According to SOGGA, the trigonal PbCoO₆At (112̄0) surface (space group P312) (7.8 Å thick film) has an electron affinity of 5.7 eV.

According to r²SCAN, monoclinic CdCu₂GeSeTe₃ (space group Cm) has an energy of formation of -0.3 eV/atom.